First-principles data

Compound & Space group & System & Theory & Remark & Result \\
\hline
hafnium zirconate & Pc & W$_{\mathrm{Hf}}$-C$_{\mathrm{O}}$ pair, polar orthorhombic phase, Hf and Zr in alternate (001) planes, charge +1, spin 1/2, on the O site with 2 Hf and 1 Zr at a mean 2.11 Å, about C1 symmetry, nucleus: O with 1 W at 2.01 Å and 2 Zr at 2.10 to 2.22 Å, 2.78 Å from the atom with the most spin & HSE06 & this charge is never the stable one & smallest-magnitude principal value of the ¹⁷O hyperfine tensor -0.68 MHz; intermediate-magnitude principal value of the ¹⁷O hyperfine tensor -1.12 MHz; ¹⁷O HFC principal value A$_{ii}$ (greatest in magnitude) -18.6 MHz; core spin-polarisation contribution to A$_{iso}$(¹⁷O) 4.32 MHz \\
2H-WS2 (P63/mmc) with V on 3.12% of the W sites (5.7×10²⁰ cm⁻³) & - & bulk layered crystal, periodic array of neutral dopants, at the undoped r2SCAN+rVV10 lattice, no spin-orbit coupling & LAK on r2SCAN+rVV10 geometries & not checked against measurements & center of gravity of the vanadium d level in the conduction band referenced to the valence band maximum 1.76 eV; minimum energy E$_{min}$ of the V d-derived band in the CB (vs. VBM) 1.56 eV; energy above the valence band edge of the top of the V d level in the conduction band 1.90 eV; V d-level occupancy (level in the CB) 0.0 %; V-projected weight of the V d resonance in the conduction band 30 % \\
gas-phase formation of GaH$_2$F and SiH$_3$F from GaHF$_2$ and SiH$_4$ via ligand exchange & - & - & r2SCAN-D4//ωB97X-D3(BJ) & not checked against measurements & enthalpy change of the reaction at 298 K -32.5 kJ/mol \\
polar Pca2₁ HfO$_2$ with cation-site fractions of 6.25% Ba and 12.5% Ta & - & cell and ions relaxed to zero stress, single Hf$_{26}$Ta$_4$Ba$_2$O$_{64}$ SQS cell, single-domain state, 1 along the long axis, 3 along P measured from the fluorite phase & LDA & not checked against measurements & elastic stiffness coefficient c11 (Voigt notation) 371 GPa; elastic stiffness coefficient c22 (Voigt notation) 366 GPa; elastic stiffness coefficient c33 (Voigt notation) 352 GPa; elastic stiffness coefficient c23 (Voigt notation) 131 GPa; elastic stiffness coefficient c13 (Voigt notation) 121 GPa; elastic stiffness coefficient c12 (Voigt notation) 154 GPa \\
TaN(001)–amorphous Al$_2$O$_3$–TaN(001) junction with O added at an areal density of 4.8 nm⁻² & - & Al atom (bonded to 5 O at 1.90 to 1.97 Å and 1 F at 1.91 Å; bonded to the added F; 4.0 Å into the amorphous Al2O3 from the electrode's outer plane) at F on O's site (2.1 Å into the amorphous Al2O3 from the electrode's outer plane) in a stack & r2SCAN ΔSCF & atoms' shifts narrowly missed their lab check; one small model of the interface; the stack has a lower, rebuilt form; the oxide's binding energies are probably too high & Fermi-level-referenced Al 2p binding energy (calibrated with one measured line) 76.12 eV \\
rutile GeO2 (P42/mnm) with Ta on 4.17% of the Ge sites (1.5×10²¹ cm⁻³) & - & periodic array of neutral dopants, at the undoped r2SCAN lattice, no spin-orbit coupling & r2SCAN & not checked against measurements; dopant states pin the Fermi level, so the carrier count is an estimate & electron Fermi energy referenced to the conduction band edge 0.355 eV \\
luzonite-type Ga$_3$AlAs$_4$ & - & Ar$_{\mathrm{i}}$ defect, atomically ordered alloy & DD-RSH-CAM & - & closest argon–aluminum distance, charge state 0 2.55 Å \\
Si2N2O & Cmc21 & F on O's site, net spin 1 μB at charge 0 and 0 μB at charge -1, in a metastable form at charge 0 & HSE06 & one charge is never the lowest (negative U); it has rearranged away from the named sites & generalised configuration coordinate offset ΔQ between the 0 and -1 charge states 6.70 amu^½ Å; peak atomic displacement for the 0/-1 charge-state pair 0.89 Å \\
aqueous conversion of [Bi(C2H4NO2)2(H2O)3]⁺ (roughly pentagonal bipyramidal, singlet, ligand bound by 2 amine N and 2 carboxyl O) to [Bi(C2H4NO2)2(H2O)2]⁺ (octahedral, singlet, ligand bound by 2 amine N and 2 carboxyl O) & - & balanced by liquid water; ligand, in any protonation state: glycinate & ωB97M-V/SMD//B3LYP-D4 with no outer waters & not checked against measurements & ΔG° at 25 °C -4.0 kJ/mol \\
Si(110) surface with all other sites capped by H & - & band of the umbrella of GeH3 bonded to Ge (one mode per cell) at the reacting site after the step Ge2H6(g) → Ge2H5* + H* (at two bonded surface atoms (bare Si and bare Si)), cell covering 1.3 square nanometres & PBEsol & not checked against measurements; the product may have lower forms; rough, from few k-points & infrared band strength per cell, summed over the two in-plane axes 210 km/mol \\
non-crystalline In–Ga–Zn oxide with [In]:[Ga]:[Zn] = 2:3:1 & - & O atom (bonded to 2 In and 2 Ga; 2.46 Å from the defect) at interstitial H (charge -1; as H on metal; nearest metals Ga at 1.9 Å, Ga at 2.0 Å, In at 2.0 Å, Zn at 2.6 Å and In at 3.3 Å) & LAK on r2SCAN geometries & such values missed their lab check; a learned potential made the glass; usually not the lowest form at this charge & nuclear quadrupole coupling constant C_Q of ¹⁷O -3.25 MHz \\
non-crystalline In–Ga–Zn oxide with [In]:[Ga]:[Zn] = 1:2:1 & - & In atom (bonded to 6 O; to 5 O without the defect; 2.70 Å from the defect) at interstitial H (charge -1; as a hydroxyl; nearest metals In at 2.5 Å, Zn at 2.6 Å, In at 2.7 Å, In at 2.7 Å and Zn at 2.8 Å) & r2SCAN & such values missed their lab check, which had only other elements; a learned potential made the glass; it may ionize in a larger cell; metals trap two of the electrons, and in HSE06 such forms are almost never as stable as charge +1; includes a lasting rearrangement of the glass & indium-115 quadrupolar coupling C_Q 240 MHz; asymmetry parameter η of the electric field gradient tensor 0.82 \\
wurtzite aluminium nitride & P6$_3$mc & Li$_{\mathrm{Al}}$-C$_{\mathrm{N}}$ pair, charge 0, spin 1/2, about Cs symmetry, nucleus: N with 4 Al at 1.88 to 1.92 Å, 3.3 Å from the atom with the most spin, mean of 2 alike & DD-PBE0 on HSE06 geometries & this charge is never the stable one; the sign means little, as η is near 1 & quadrupolar coupling constant C$_Q$ for nitrogen-14 -0.51 MHz \\
interstitial H in the near-interface region of a pseudomorphic In$_{0.5}$Ga$_{0.5}$P/GaAs(001) heterostructure & - & 4.2 Å from interface 1 toward the GaAs bulk, bonded to 1 As and 1 Ga when q = +1, to 1 Ga when q = -1 & TASK & one site in one model; a metastable level in HSE06; the same calculation in HSE06 missed its lab check & ε(+1/0) − E$_{VBM}$, GaAs 1.19 eV; ε(0/-1) − E$_{VBM}$, GaAs 0.37 eV \\
bilayer of WSiGeN4 (N-Si-N-W-N-Ge-N from the bottom) on MoSi2N4 in AbBcBbA AbBcBbA stacking & - & stacking listed bottom to top, anions in uppercase, layers strained to a common in-plane lattice constant & HSE06-D3(BJ) on r2SCAN+rVV10 geometries & not checked against measurements; sensitive to the layer spacing, which this method didn't relax & relative stacking energy (reference: AbBcBbA BcCaCcB) 94.11 meV per unit cell \\
amorphous-phase TiO$_2$ & - & reaction Ti-O + HBr → Ti-Br + H-O of one molecule with one Ti-O bond, site selected as typical, Ti–O distance 1.74 Å, first shell of 6 O for the attacked Ti and 2 Ti for the leaving O, Ti–O–Ti = 165° & PBE0-D3(BJ) on r2SCAN+rVV10 geometries & a learned potential made the glass & theoretical supercell bandgap at the Γ point prior to insertion of the molecule 4.96 eV \\
zinc-blende ZnS(110) with a monolayer of H$_2$S (one per top-layer Zn) that is one-third dissociated to SH and H & - & Cl atom (in Cl3Ti; bonded to Ti; one of 3 alike) of the adsorbed product of the step S-H* + TiCl4 → S-TiCl3* + HCl, areal coverage of 0.82 per square nanometer & r2SCAN on r2SCAN+rVV10 geometries & the surface is metastable, as it has a lower form; the product may have lower forms & Bader charge on Cl in the ground state -0.55 e; final-state partial charge on Cl from Bader analysis, including the charge of the core hole 0.08 e; Bader electrons gained by the adsorbate upon core-hole creation (overestimates the charge transfer) 0.26; range (max − min) of Cl 2p3/2 shifts over like atoms in the initial-state approximation 0.16 eV \\
zinc-blende-type AlN alloyed with Mg and V at cation fractions of 8.33% and 4.17%, respectively & - & fully relaxed Al$_{42}$Mg$_4$V$_2$N$_{48}$ supercell, one special quasi-random structure & LDA & not checked against measurements & energy difference from the wurtzite phase, E − E$_{wurtzite}$ 86.3 meV per formula unit \\
Br/Ru(10-10) with 4.4 Br atoms nm⁻² adsorbed on the originally clean surface & - & reaction HBr(g) → Br(surface) + 1/2 H2(g), simulation cell with a 0.92 nm² cross-section parallel to the surface & rev-vdW-DF2//r2SCAN+rVV10 & r2SCAN+rVV10 missed its lab check; r2SCAN+rVV10's magnetism here may be an artefact & mean reaction energy between zero coverage and this coverage -2.10 eV \\
monoclinic HfO2 & P21/c & Si on Hf's site next to interstitial Li, charge 0, spin 1/2, about C1 symmetry, nucleus: Hf with 7 O at 2.04 to 2.24 Å, 3.37 Å from the atom with the most spin & PBEsol on HSE06 geometries & this charge is never the stable one & site spin magnetisation (Voronoi-cell integration) 0.009 electrons \\
Mo((CH3)3CN)2(N(CH3)2)2 adsorbed on Mo(321) precovered with 5.4 CO per nm² & - & 1.67 nm² of surface per periodic cell & r2SCAN+rVV10//rev-vdW-DF2 & the same calculation in rev-vdW-DF2 missed its lab check on clean surfaces; an adsorbed state may be short-lived & shift in adsorption energy vs. the clean surface (positive if weaker) 1.54 eV \\
Ge(100)-(2×1), with one OH and one H on each dimer, and every OH on the same side of the row & - & reaction O-H* + AlMe2(OiPr) → O-AlMe(OiPr)* + CH4 (first ligand exchange), 1.28 nm² cell & rev-vdW-DF2//r2SCAN+rVV10 & r2SCAN+rVV10 missed its lab check on barriers & forward reaction barrier from the adsorbed state 0.91 eV; transition-state energy relative to the separated reactants -0.82 eV; reverse reaction barrier relative to the adsorbed product state 1.25 eV \\
4H-carborundum & - & Ca$_{\mathrm{Si}}$ defect, 4H polytype, charge -1, spin 1/2, on the quasi-cubic site of Si, about Cs symmetry, nucleus: C with 4 Si at 1.87 to 1.90 Å, 2.73 Å from the atom with the most spin, mean of 2 alike & HSE06 & - & smallest-magnitude principal value of the ¹³C hyperfine tensor 10.0 MHz; ¹³C hyperfine principal value A$_2$ (intermediate in magnitude) 10.2 MHz; A(¹³C) principal value (largest in magnitude) 29.2 MHz; core spin-polarisation contribution to the ¹³C Fermi contact term -6.61 MHz \\
tantalum disilicide & P6$_2$22 & H at a vacancy trap on the Si sublattice, H with 2 Ta and 2 Si neighbors & r2SCAN & rough, from a coarse k-mesh & relaxation volume ΔV$_{rel}$ -0.8 Å3 \\
a-InZnO (In:Zn = 1:1) & - & O atom (neighbours In at 2.02 Å (which has 5 O), In at 2.05 Å (5 O), Zn at 2.09 Å (5 O), Zn at 2.33 Å (5 O); 2.54 Å from the defect) at an O vacancy (charge +2; the missing O was bonded to 3 In and 1 Zn; nearest metals Zn at 1.8 Å, In at 2.5 Å, In at 2.7 Å, In at 2.7 Å and Zn at 3.0 Å) & r2SCAN ΔSCF & not checked against measurements; a learned potential made the glass; includes a lasting rearrangement of the glass; without the cell's charged background, about 0.2 eV higher per unit of positive charge & O 1s core-level shift (CLS) from the mean O binding energy in the pristine film -0.49 eV \\
rutile GeO2 & P42/mnm & As on Ge's site, charge 0, spin 1/2, about D2h symmetry, nucleus: As with 6 O at 1.93 to 1.96 Å, part of the defect and with the most spin & DD-PBE0 on HSE06 geometries & this charge is never the stable one; the isotropic part lacks core polarization & ⁷⁵As isotropic hfcc 8259 MHz; axial hyperfine interaction parameter b for ⁷⁵As (where A∥ = a + 2b) -3.48 MHz \\
non-crystalline In–Ga–Zn oxide with [In]:[Ga]:[Zn] = 4:1:1 & - & In atom (with a share of the trapped electrons; neighbours O at 2.05, 2.19, 2.28 and 2.47 Å; nearest metal In at 2.89 Å; 5.79 Å from the defect) at interstitial H (charge -1; as a hydroxyl; nearest metals In at 2.6 Å, In at 2.7 Å, In at 2.8 Å, Zn at 3.2 Å and In at 3.2 Å) & r2SCAN & such values missed their lab check, which had only other elements; a learned potential made the glass; it may ionize in a larger cell; metals trap two of the electrons, and in HSE06 such forms are almost never as stable as charge +1; the sign means little, as η is near 1 & indium-115 quadrupolar coupling C_Q -305 MHz; asymmetry parameter η of the electric field gradient tensor 0.92 \\
the gas-phase protolysis Ta(NH2)3F2 + NH3 → Ta(NH2)4F + HF & - & - & ωB97X-D3(BJ) & - & first reactant's reacting Ta–F bond length 1.89 Å; Mayer bond order of the reacting Ta-F bond in the first reactant 1.01; Ta Hirshfeld charge (first reactant) 0.82 e; H–N interatomic distance for the bond undergoing reaction in the second reactant 1.01 Å; BO_Mayer(H–N) of the reacting bond in reactant 2 1.00 \\
OH-terminated α-cristobalite SiO$_2$(101) with 4.9 OH nm⁻² as single silanols & - & reaction O-H* + O-SiH3* → (O)2SiH2* + H2 (later ligand exchange; following O-H* + SiH3(NiPr2) → O-SiH3* + HNiPr2; the grafted Si is bonded to one O of the surface), calculated in a cell of 1.63 square nanometers & HSE06-D3(BJ)//r2SCAN+rVV10 with a ωB97M-V cluster correction & r2SCAN+rVV10 missed its lab check on barriers & reaction barrier 1.84 eV; reverse barrier height measured from the adsorbed product state 2.51 eV \\
zirconium & P6$_3$/mmc & solute Fe atoms & RPBE on r2SCAN geometries & the same calculation in r2SCAN missed its lab check & activation energy for interstitial diffusion at equilibrium, referenced to the most stable site 0.43 eV \\
gallium monoarsenide & F-43m & V_Ga at the Ga core of the vacancy-type Frank partial, b = 1/3⟨111⟩, line direction ⟨110⟩, stacking fault on (111), lowest-energy core structure found, one defect per 16.0 Å of dislocation line & r2SCAN & not checked against measurements; includes the potential of a charged line, which depends on the cell & charge transition level ε(+1/-1) at the dislocation core, relative to the bulk VBM 0.18 eV \\
cobalt metal & P6$_3$/mmc & freestanding 1.84-nm-thick (11-20)-oriented thin film, 15-atomic-layer-thick film & PBEsol & - & optimized spacing between layers 1 and 2, counted from the top surface 1.097 Å; optimized spacing between layers 2 and 3, counted from the top surface 1.270 Å; optimized spacing between layers 3 and 4, counted from the top surface 1.227 Å \\